Simulation summary

Sr7Sn10As12 (P2/m), element: Sn, temperature: 800, vacancies: 2
functional: PET-MAD, by classical dynamics
remark: an upper limit
log10 of Sn's tracer diffusion coefficient (or its upper limit) at 800 K with 2% of its sites empty, in dynamics under a universal potential: -8.11 cm²/s